Calculations on In3AlN4 (C2/m) (+1% uniaxial deformation along [010]) with PET-MAD-S 1.6+D3(BJ) (machine-learned potential) yield an atomic volume of 11.5 A^3/atom.

With PET-MAD-S 1.6 (machine-learned potential), we obtain for Hf2ZrO6 (P-3m1) (at 2.5 GPa) an atomic volume of 10.7 A^3/atom.